First-principles data

[DFT-r2SCAN] Sr2ScTaO6 (space group P4/mmm), +1% uniaxial strain along [001]: mean transverse normal strain = -0.172 %
[DFT-r2SCAN] Br5 Cs1 Sn2 (space group No. 140), -3% uniaxial strain along [110]: mean transverse normal strain = 0.756 %
[DFT-PBEsol] Ga3 Np1 (space group No. 123), +2.25% uniaxial strain along [110] (remark: not the ground state): mean transverse normal strain = -0.537 %
[DFT-HSE06] Pb5 S3 Sn1 Te3 (space group No. 156), +2.4% uniaxial strain along [0001]: mean transverse normal strain = -0.630 %
[r2SCAN+D3(BJ)] HfTaSnTe6 (space group P3m1), -3% uniaxial strain along [1-100]: mean transverse normal strain = 0.815 %
[HSE06+D3] β-GaSe (space group P63/mmc), -1% uniaxial strain along [0001]: mean transverse normal strain = 0.013 %
[DFT-r2SCAN] Al4 C1 N3 Ti8 (space group No. 164), -2% uniaxial strain along [1-100]: mean transverse normal strain = 0.403 %
[r2SCAN+D3(BJ)] Al1 Ga1 In2 Se6 (space group No. 160), +0.75% uniaxial strain along [11-20]: mean transverse normal strain = -0.216 %
[DFT-r2SCAN] iron digermanide (space group No. 140), +0.75% uniaxial strain along [001]: mean transverse normal strain = -0.107 %
[DFT-r2SCAN] Al2 Cu1 Pt1 Ti2 (space group No. 187), -2.4% uniaxial strain along [1-100]: mean transverse normal strain = 0.878 %
[DFT-PBEsol] alpha-cristobalite germanium dioxide, -0.8% uniaxial strain along [110]: mean transverse normal strain = 0.167 %
[r2SCAN+D3(BJ)] 1T-platinum diselenide (space group No. 164), -1% uniaxial strain along [11-20]: mean transverse normal strain = 0.597 %
[DFT-HSE06] Cu1 Lu1 O2 (space group No. 166), -0.8% uniaxial strain along [1-100]: mean transverse normal strain = 0.182 %
[DFT-r2SCAN] Ni3 Ti2 V1 (space group No. 166), +2% uniaxial strain along [1-100]: mean transverse normal strain = -0.523 %
[DFT-HSE06] K1 Rh1 Se2 (space group No. 166), -1% uniaxial strain along [0001]: mean transverse normal strain = 0.203 %
[DFT-HSE06] beta-molybdenum disilicide (space group No. 180), -3% uniaxial strain along [0001]: mean transverse normal strain = 0.815 %